DFT results

ωB97X-D3(BJ) run on the gas-phase ligand exchange Pt(MeCp)(CH3)3 + SiH3N(CH3)2 → Pt(N(CH3)2)(MeCp)(CH3)2 + SiH3CH3 finished: distance between the newly bonded Pt and N atoms in the first product = 2.03 Å, Mayer bond order of the first product's new platinum–nitrogen bond = 0.78, Hirshfeld charge of Pt in the first product = 0.53 e, length of the new silicon–carbon bond in the second reaction product = 1.87 Å, Mayer's bond order for the new silicon-carbon bond in the second-listed product = 1.10, Hirshfeld atomic charge of Si in the second reaction product = 0.31 e
LAK on r²SCAN geometries run on non-crystalline In-Zn oxide of metal composition In:Zn = 1:3, Zn atom (neighbours O at 1.90, 1.94, 1.95 and 2.03 Å; nearest metal Zn at 2.92 Å; 4.0 Å from the defect) at an O vacancy holding two H (charge +1; as two H on metals; the missing O was bonded to 1 In and 3 Zn; nearest metals In at 1.9 Å, Zn at 2.1 Å, Zn at 2.2 Å, Zn at 2.4 Å and In at 3.3 Å) (remark: a learned potential made the glass; the structure isn't a minimum in HSE06; the isotropic part lacks core polarization; this form is never the stable one in HSE06) finished: ⁶⁷Zn isotropic hf coupling = -11.8 MHz, principal value of A(⁶⁷Zn) with the smallest magnitude = -7.5 MHz, intermediate-magnitude ⁶⁷Zn A-tensor principal component = -12.8 MHz, ⁶⁷Zn HFC tensor principal value of greatest magnitude = -15.1 MHz
PBE0-D3(BJ)//ωB97X-D3(BJ) run on the gas-phase dissociation WCl2(NH2) → WCl(NH2) + Cl (remark: not checked against measurements; a ground state's spin is unsure) finished: dissociation energy at 0 K = 4.61 eV
r²SCAN+rVV10 run on otherwise H-saturated Si(001)(2×1), reaction Si2H6(g) → SiH3* + SiH3* (dissociative adsorption; SiH3 goes to the Si atom and SiH3 to the Ge atom) at the two atoms of one dimer (bare Si and bare Ge), 2.36 nm² slab cell (remark: not checked against measurements) finished: reactant adsorption energy (negative if bound) = -0.52 eV, E_rxn (product vs. separated reactants) = -2.41 eV
DFT-r2SCAN run on wurtzite AlN (P63mc), Pt interstitial (remark: the spin is unsure; a lower state may be missing) finished: on-site magnetic moment of Pt in the +1 charge state, integrated over the PAW sphere = 0.47 Bohr magnetons
DFT-r2SCAN run on added chlorine atom in amorphous Ti35Si22N43, in one cell, at the most stable site, with nearby atoms Si 2.29, Ti 2.65, Ti 2.82, Ti 2.87, Ti 3.01, Ti 3.35 Å away (remark: a most stable site has a host atom moved to another place, and a lower one may have been missed; a learned potential made the glass) finished: chlorine vibrational wavenumber in the fixed host (lowest of three modes) = 162 cm⁻¹, median of the three chlorine vibration frequencies in the frozen-host approximation = 229 cm⁻¹, chlorine vibrational wavenumber in the fixed host (highest of three modes) = 261 cm⁻¹
B3LYP-D4/C-PCM with 12 explicit outer waters run on aqueous [AlF(H2O)5]²⁺, octahedral, singlet finished: ⟨d(Al–F)⟩ = 1.791 Å, Al–water bond distance (avg.) = 1.920 Å, H-bond count with outer waters (solute as donor) = 9, number of H-bonds accepted from outer-shell waters = 2
DFT-HSE06 run on ordered Hf0.5Zr0.5O2 (Pc), Sb incorporated on the Hf sublattice, polar orthorhombic phase, Hf and Zr in alternate (001) planes, charge -2, spin 1/2, about C1 symmetry, nucleus: Sb with 5 O at 2.04 to 2.45 Å, part of the defect, 3.32 Å from the atom with the most spin (remark: this charge is never the stable one; a lower, rearranged state exists) finished: f-projected spin magnetization within the atom's PAW sphere = 0.001 electrons